[PBEsol] Ti2Rh2Ni2GaAl (space group P-4m2): density of states within about 0.4 eV of the Fermi energy = 0.851 states/eV per atom
[rMS-RPBEl] ScFe4P2 (space group P4_2/mnm, No. 136), substitutional platinum on the iron site, 1 of 16 replaced: density of states within about 0.4 eV of the Fermi energy = 0.694 states/eV per atom, degree of spin polarisation around E_F = -22.67 %, net spin magnetic moment per cell = 33.26 Bohr magnetons, maximum atom-resolved spin moment = 2.445 Bohr magnetons
[vdW-DF3-opt1] Ti2Mo3Si3 (space group Ibam, No. 72): density of states within about 0.4 eV of the Fermi energy = 0.645 states/eV per atom
[r2SCAN+rVV10] Co3Ni2O8 (space group C2/m, No. 12): density of states within about 0.4 eV of the Fermi energy = 0.423 states/eV per atom, degree of spin polarisation around E_F = 14.09 %, maximum atom-resolved spin moment = 1.435 Bohr magnetons
[PBEsol] La3Pd5Si (space group C2/m, No. 12), substitutional nickel on the palladium site (12-fold site), 1 of 20 replaced: density of states within about 0.4 eV of the Fermi energy = 0.538 states/eV per atom
[SCAN+rVV10] Sc2RhIn8 (space group P4/mmm, No. 123), neutral indium monovacancy (site 2 of 3), 33-atom host supercell: density of states within about 0.4 eV of the Fermi energy = 0.383 states/eV per atom
[optB88-vdW] La2Rh4GaSn3 (space group C222, No. 21), substitutional arsenic on the tin site (4-fold site), 1 of 9 replaced: density of states within about 0.4 eV of the Fermi energy = 0.683 states/eV per atom
[r²SCAN] Hf3Co2Ga4 (space group P-6, No. 174), substitutional tin on the gallium site (9-fold site), x_Sn = 8.33%: density of states within about 0.4 eV of the Fermi energy = 0.440 states/eV per atom